DFT results

We ran mTASK on Sr6Sb2AsBr3 in C2/m and found that its direction-averaged hole mass m_h (harmonic mean) is 0.878 m0. When the calcium aluminum arsenide CaAl2As2 in R-3m is calculated with HLE17, the direction-averaged hole mass m_h (harmonic mean) is 0.227 m0. When HgBe2ZnS2Se2 in Cmm2 is calculated with r²SCAN, the direction-averaged hole mass m_h (harmonic mean) is 0.368 m0, the Γ-point frequency of the computational cell's topmost phonon branch is 511.2 1/cm and the ΔE_mix vs. Cmm2 HgZn3S2Se2 and Cmm2 HgBe3S2Se2 is 1.321 meV atom⁻¹. We ran TASK on K2Cu2SSe in Amm2 (remark: doubtful) and found that its direction-averaged hole mass m_h (harmonic mean) is 0.671 m0.